crystal; symmetry; case; functional; remark; result; observed
ZrTaSe3Te; P3m1; at 4 GPa; sX-LDA; -; density of states within about 0.2 eV of the Fermi level 0.592 states/eV per atom; -
rhombohedral Cu2I6Te; R-3; -; r2SCAN+rVV10; -; mean electron mass 0.47 electron masses; -
Sr2Ir2GaSn; P4mm; -; DFT (LDA); -; density of states within about 0.2 eV of the Fermi level 0.552 states/eV per atom; -
γ-GaSe; -; -; rev-vdW-DF2; without LO-TO splitting; top optical phonon 297 cm⁻¹; highest zone-centre phonon = 307.4 cm⁻¹ (γ, single crystal, 298 K, A1 mode, Raman scattering)
tetragonal HgPd3; I4/mmm; lattice fixed to that of Pd3In; DFT-PBEsol; without LO-TO splitting; top optical phonon 204 cm⁻¹; -
tetragonal ordered CaSe0.8Te0.2; I4/m; -; DFT-r2SCAN; -; volume 27 Å³ per atom; -
rhombohedral TiW6; R-3m; -; EAM (force field); without LO-TO splitting; top optical phonon 285 cm⁻¹; -
tetragonal CuTaTi; P4/nmm; P = 9 GPa; SevenNet-l3i5 (machine-learned potential); without LO-TO splitting; top optical phonon 262 cm⁻¹; -
cooperite (PtS); -; [110], [001] shear strain component = +0.75%; DFT-r2SCAN; without LO-TO splitting; top optical phonon 472 cm⁻¹; -
orthorhombic N3Sc2Y; Immm; -; DFT-PBEsol; doubtful; lowest optical phonon at the zone centre (negative if imaginary) 155.9 cm⁻¹; -
Rb2PbSe2O8; R-3m; -; DFT-PBEsol; -; elastic Debye temperature 239.0 K; -
2H-NbSe2; -; [1-100], [0001] shear strain component = +4.5%; SCAN+rVV10; -; "density of states within about 0.2 eV of the Fermi level 0.912 states/eV per atom; energy relative to the unstrained cell 0.970 meV/atom; shear stress 0.242 GPa"; -